{"compound": "the intermediate in the aqueous cleavage of the Ge-Ge bond of Ge(GeH3)(OH)2-GeH3 (a cluster model of germanium) by HF", "system": "2 further explicit waters, etchant at 1 mol/L, direct path with no adduct; at this point: with the bond broken and a new group on the center", "method": "ωB97M-V/SMD//B3LYP-D4", "IAO atomic charge at the Ge centre [e]": 1.40, "IAO charge on the leaving Ge [e]": -0.30, "Wiberg bond order (WBO) of the new germanium–fluorine bond": 0.61}